{"compound": "face-centered cubic Au", "method": "PBE", "DOS within ~0.4 eV of E_F [states/eV per atom]": 0.282}
{"compound": "Ni3O4 spinel", "system": "at 8 GPa", "method": "rev-vdW-DF2", "DOS within ~0.4 eV of E_F [states/eV per atom]": 0.504, "max. atomic spin moment m_s [μB]": 0.899}
{"compound": "Hf6TaC4N3", "space_group": "R3m", "method": "r2SCAN", "DOS within ~0.4 eV of E_F [states/eV per atom]": 0.198}
{"compound": "LuFe6Ge3Si3", "space_group": "P-6m2", "system": "spins alternating (0001) planes", "method": "r2SCAN", "DOS within ~0.4 eV of E_F [states/eV per atom]": 0.453, "max. atomic spin moment m_s [μB]": 2.261}
{"compound": "Mg7MnAs4", "space_group": "P-42m", "system": "at 1 GPa", "method": "PBEsol", "DOS within ~0.4 eV of E_F [states/eV per atom]": 0.500, "spin polarisation of the electronic states near the Fermi level [%]": -29.08, "max. atomic spin moment m_s [μB]": 3.150}
{"compound": "MnFe2CoNi8", "space_group": "C2/m", "system": "+2% uniaxial strain along [100]", "method": "PBE", "DOS within ~0.4 eV of E_F [states/eV per atom]": 0.876, "spin polarisation of the electronic states near the Fermi level [%]": -39.62, "max. atomic spin moment m_s [μB]": 3.220, "strain energy E_s [meV/atom]": 3.463, "tension-positive uniaxial stress [GPa]": 4.902}
{"compound": "TaW2Mo2C5", "space_group": "P-6m2", "system": "P-6m2 order with 13% unlike pairs", "method": "PBEsol", "DOS within ~0.4 eV of E_F [states/eV per atom]": 0.294, "ΔE relative to the P3m1 ordered structure (20% unlike pairs) [meV/atom]": -0.207}
{"compound": "Li3FeN2", "space_group": "Ibam", "system": "-1.2% uniaxial strain along [010]", "method": "PBEsol", "DOS within ~0.4 eV of E_F [states/eV per atom]": 0.382, "spin polarisation of the electronic states near the Fermi level [%]": -28.76, "max. atomic spin moment m_s [μB]": 0.531, "strain energy E_s [meV/atom]": 1.164, "tension-positive uniaxial stress [GPa]": -2.971}